- clean (100) surface of TiN, reaction MoO2Cl* → MoO2* + Cl* (further dissociation; following MoO2Cl2 → MoO2Cl* + Cl*; the grafted Mo is bonded to one N and one Ti of the surface), 1.16 nm² surface cell: RPBE//r2SCAN+rVV10 (remark: not checked against measurements) E_rxn to the product, at the best site located 0.38 eV
- CH2N(ads) → CH2(ads) + N(ads) on the Ru(10-11) surface: rev-vdW-DF2 (remark: not checked against measurements) reaction energy at infinite separation of the adsorbed species -0.50 eV